A Ga atom (with a share of the trapped electrons; neighbours O at 1.91, 1.95, 1.95 and 2.03 Å; nearest metal Ga at 2.77 Å; 1.9 Å from the defect) at an O vacancy (charge 0; the missing O was bonded to 2 In and 2 Ga; nearest metals Ga at 1.5 Å, Ga at 1.9 Å, In at 2.4 Å, In at 2.5 Å and Zn at 3.5 Å) in amorphous In-Ga-Zn oxide (In:Ga:Zn = 4:2:3) was studied in r2SCAN (remark: not checked against measurements; a learned potential made the glass; it may ionize in a larger cell; with the core hole its sign may differ), where its initial-state chemical shift of the Ga 1s binding energy from its mean in the defect-free film equals 0.35 eV and its defect-induced initial-state shift in the Ga 1s binding energy of the same atom equals 0.08 eV.